First-principles data

Task: estimate the r2SCAN+SOC result for the (112̄0) AuInSc surface (space group #187) (11.6 Å film) (remark: doubtful: it includes the strain energy of another functional's geometry).
Answer: γ_surf 1.27 J m⁻²

Task: estimate the SevenNet-l3i5 (machine-learned potential) result for the (112̄0) H₂HfTe surface (space group #160) (10.6 Å film).
Answer: γ_surf 0.42 J m⁻²

Q: What does HSE06 give for the (1 1 0) BeN₂OSr₃ surface (space group #123) (13.2 Å film)?
A: The γ_surf is 0.56 J m⁻².

Task: estimate the r2SCAN+SOC result for the (0 1 0) Pt₂Se₂Y₇ surface (space group #44) (22.6 Å film) (remark: doubtful: it includes the strain energy of another functional's geometry).
Answer: γ_surf 1.50 J m⁻²